DFT results

HSE06 run on polar-face SiO2/4H-SiC structure with one Si atom near the interface replaced by C, 4H-SiC(0001) Si face against SiO2, interface 1, 5.8 Å into the 4H-SiC, 4 C nearest neighbours (remark: one site in one model) finished: net spin moment (charge state 0) = 0.00 μB, length of the C atom's shortest bond, to C (charge state 0) = 1.615 Å, intrinsic atomic orbital (IAO) charge of the C atom (charge state 0) = 0.09 e
HSE06 run on interface between SiO2 and Si(001), Si dangling bond (backed by three Si, a centre of the Pb family) near the interface, 1.0 Å deep in Si, measured from interface 1 (remark: one site in one model) finished: net spin moment (charge state 0) = 1 μB, length of the Si atom's shortest bond, to Si (charge state 0) = 2.312 Å, intrinsic atomic orbital (IAO) charge of the Si atom (charge state 0) = -0.12 e, largest Hirshfeld spin of one atom, on Si (charge state 0) = 0.62 μB